First-principles data

compound, method, remark, "standard deviation over sites of the lowest single-hop barrier (charge -2, the spare oxide ion moves on) [eV]"
interstitial O in amorphous InGaZnO4, DD-PBE0, a learned potential made the glass; not checked against measurements; it may sooner change its charge at some sites; a lower hop is often missed, 0.32